First-principles data

Within PBEsol + Boltzmann transport with a constant mean free path, Ru₃Al₂B₂ (space group Cmmm) (r2SCAN structure, axes c < a < b) (remark: the same calculation in r2SCAN missed its lab check) is found to have an apparent Hall density at T = 295 K based on the magnitude of the average RH of 8.88 ×10²² cm⁻³ and a μH/λ at 295 K (mean free path λ in nm) of 0.489 cm²/(V s). *N(CH₃)₃ → *CH₃N(CH₂)CH₃ + *H on Al₃Ti(110) (Al-terminated) was studied in optB88-vdW//rev-vdW-DF2 (remark: not checked against measurements), where its ΔrE for separately adsorbed species equals 0.28 eV. the reaction Ta(NH2)Cl4* → Ta(NH2)Cl3* + Cl* on N-terminated ε-TaN(10-11) was studied in harmonic transition-state theory on r2SCAN+rVV10//rev-vdW-DF2 (remark: the same calculation in rev-vdW-DF2 missed its lab check on barriers), where its base-10 logarithm of the per-site reverse rate constant in s⁻¹ at 300 °C and unit coverages equals -0.9. solid Zr(C17H33N2Si2)(Me) (C17H33N2Si2 has SMILES CC(C)(C)[N-][Si](C)(C)c1ccc[c-]1[Si](C)(C)[N-]C(C)(C)C) (molecular crystal, space group P21/c, 4 formula units per primitive cell) was studied in PBE0-D4//rev-vdW-DF2 (remark: the same calculation in rev-vdW-DF2 missed its lab check on differences between like compounds), where its energy of sublimation in the static-lattice approximation equals 104.6 kJ mol⁻¹, its heat of sublimation at 298 K (approximated as static energy − 2RT) equals 99.7 kJ mol⁻¹ and its D4 dispersion correction to the static sublimation energy equals 123.0 kJ mol⁻¹. Within r2SCAN+rVV10, adsorbed Ag cluster of size n = 3 on Si(111) whose top Si atoms each carry one H (lowest flat-lying form) (remark: the flat form isn't level) is found to have a min. d(Ag–Ag), intracluster of 2.62 Å, a minimum distance to surface H atoms of 1.78 Å, a sum of the Bader charges of the cluster atoms of 0.17 e, a ms of the cluster (Hirshfeld, net) of 0.5 μB and an adhesion energy relative to the free cluster frozen in its supported geometry (positive = bound) of 1.09 eV. MoCl5 adsorbed on a full inhibitor layer of thiophene (bound by thiophene → C4H4S*; 2.7 per nm²), less one molecule per cell, on pristine W(110) (1.48 nm² cell) was studied in r2SCAN+rVV10, where its shortest distance from the molecule's Cl to the surface's W equals 2.47 Å, its height of the precursor's Mo relative to the undisturbed layer's topmost non-H atom equals 0.5 Å and its net Bader charge of the adsorbed molecule equals -1.59 e. Within LAK on r2SCAN geometries, an O atom (bonded to 3 In; 1.74 Å from the defect) at interstitial H (charge +1; as a hydroxyl; nearest metals Zn at 2.4 Å, In at 2.5 Å, In at 2.8 Å, In at 3.0 Å and In at 3.1 Å) in a-InGaZnO (In:Ga:Zn = 5:1:3) (remark: such values missed their lab check; a learned potential made the glass) is found to have a NQCC C_Q for ¹⁷O of -3.24 MHz. Tricarbonyl(trimethylenemethane)ruthenium adsorbed on noncrystalline SiO₂ with a surface Si-CH₃ concentration of 4.1 per nm² (1.45 nm² cell, gas at 10 Pa) was studied in transition-state theory on ωB97M-V//r2SCAN+rVV10 (remark: not checked against measurements; one patch of a glass that a learned potential made; the slab may have a lower form), where its log10 of the equilibrium site occupancy (fraction of sites) by the intact molecule at 250 °C, neglecting reactions equals -8.2.